Simulation summary

Formula, Symmetry, System, Functional, Remark, Result, experiment
BaSrAu₂O₈, #1, -, DFT (r2SCAN), doubtful, E_f -1.13 eV atom⁻¹, -
LiSc₂BiO₆, #146, ordered R3 structure with 12% unlike-atom pairs, DFT (LDA), doubtful: it includes the strain energy of another functional's geometry, "E − E(R3 order, 100% unlike pairs) 60.74 meV atom⁻¹", -
Zr₈Ru₃Pd, #123, -, DFT (r2SCAN), -, second-order elastic constant C33 185.1 GPa; second-order elastic constant C44 62.81 GPa; Voigt-Reuss-Hill Poisson ratio ν_VRH 0.309; isotropic aggregate V_P 5.183 km/s; isotropic aggregate V_S 2.724 km/s; Debye temperature (elastic) 338.2 K, -
AgTi₄, #166, -, RPA@r2SCAN, -, E_f 0.06 eV atom⁻¹, -
TlNiF₃, #221, same cell size and shape as TlPdF₃, TM, -, magnetic moment per atom 0.40 μ_B/atom, "unstrained TlNiF3 (6H, P63/mmc): saturation moment per atom = 0.084 μB (77 K)"
Ni2GaS3, Cm, Imm2 order, DFT (r2SCAN), -, density 4.627 g cm⁻³; average nearest-neighbor distance ⟨d_NN⟩ 2.199 Å, -
Ti3AlC2, P63/mmc, -, DFT (r2SCAN), -, density of states N(E) averaged over approximately E_F ± 0.4 eV 0.298 states/eV per atom, -
MgHf₃N, #221, -, TPSS, -, density of states N(E) averaged over approximately E_F ± 0.2 eV 0.561 states/eV per atom, -